tetragonal Zn2CoTi3 (P4/mmm, No. 123) by MACE-MPA-0 (machine-learned potential) => volume 14.8 Å^3/atom
Hf3ZnO (Cmcm) by r2SCAN meta-GGA => volume 16.2 Å^3/atom
orthorhombic Zr2Pd3CoSi4 (C222, No. 21) by PET-OMat-S (machine-learned potential) => volume 15.4 Å^3/atom
CoAg3Cu2 (C2/m) by r2SCAN meta-GGA => volume 14.6 Å^3/atom